First-principles data

NiS16Se16Y15 [No. 1] by r2SCAN meta-GGA (remark: the magnetic order is undecided) => largest atomic moment 0.96 μB, magnetisation 0.01 T, lead of parallel spins over the best other order 0.0 meV per magnetic atom
ordered Bi2Se1.5S1.5 [No. 26] by the study of doping limits (r²SCAN+rVV10, against HSE06's band edges) => n-type doping limit below the conduction-band bottom 0.08 eV, p-type doping limit above the valence-band top 0.35 eV
Cl6Cs2Si [No. 225] by r²SCAN+rVV10 => magnetic moment 0.00 μB/atom
PbIBr (lead bromide iodide) [No. 62] by r²SCAN+rVV10 => shear modulus 11 GPa, Young's modulus 27 GPa